{"formula": "TaCu2", "sg": "P6/mmm", "xc": "MACE-MPA-0 (machine-learned potential)", "formation enthalpy [eV/atom]": 0.0}
{"formula": "Ga2Al3P4As", "sg": "Imm2", "case": "+1.2% biaxial strain in the (010) plane", "xc": "HSE06 hybrid DFT", "computed band gap Eg [eV]": 2.1}
{"formula": "Li4OBr2", "sg": "I4/mmm", "case": "+1.5% uniaxial strain along [110]", "xc": "r2SCAN meta-GGA", "wavenumber of the lowest-lying optical phonon at the Brillouin zone centre (negative if imaginary) [cm⁻¹]": 84.96}
{"formula": "MgHfAs2", "sg": "R-3m", "xc": "DFT (PBEsol)", "cell volume per atom [Å³/atom]": 20}
{"formula": "Zr2O", "sg": "P-3m1", "xc": "r2SCAN meta-GGA", "crystallographic density Dx [g/cm³]": 6.828, "mean distance to the closest neighbouring atom [Å]": 2.320, "a [Å]": 3.275, "unit cell dimension c [Å]": 5.197, "⟨d⟩ from the O site to its 6 NNs [Å]": 2.320}
{"formula": "CdCrF6", "sg": "R-3", "case": "on the lattice of ZnCrF6", "xc": "HSE06 hybrid DFT", "computed band gap Eg [eV]": 3.2}
{"formula": "Sr2AuAl", "sg": "R3m", "xc": "HISS+SOC", "electronic density of states near the Fermi level (within about 0.2 eV) [states/eV per atom]": 0.618, "average band velocity magnitude at EF [10⁵ m/s]": 4.604}
{"formula": "Zn2Hg2SeS3", "sg": "P1", "xc": "r2SCAN meta-GGA", "computed band gap Eg [eV]": 1.1}